r2SCAN on HSE06 geometries gives a F–F defect pair ($\mathrm{F_{O}}$–$\mathrm{F_{O}}$) in ferroelectric orthorhombic hafnium oxide (charge -1, spin 1/2, on the O site with 3 Hf at a mean 2.10 Å and the O site with 4 Hf at a mean 2.18 Å, about C1 symmetry, nucleus: Hf with 7 O at 2.03 to 2.27 Å, 5.87 Å from the atom with the most spin) (remark: hardly checked against measurements for such a metal; this charge is never the stable one; the electron may be partly the host's own; the orbital term is left out, and may be large; the isotropic part lacks core polarization) an isotropic hyperfine coupling constant of ¹⁷⁷Hf of 8.93 MHz and a ¹⁷⁷Hf anisotropic hyperfine parameter b (A∥ = a + 2b) of 0.30 MHz.